DFT results

compound; space group; theory; remark; magnetic moment [μB per atom]
RuMnO3; R3c; HSE06; doubtful; 0.60